First-principles data

an O vacancy with added 2 H near the interface of monoclinic HfO2(001) on amorphous SiO2, 6.2 Å into the amorphous SiO2 from interface 1 by HSE06 hybrid DFT (remark: one site in one model; includes a wider rearrangement of the stack; its depth differs with its charge; not checked against measurements) -> binding energy (positive if bound) relative to 2 free H atoms (charge +2 before and after) 1.88 eV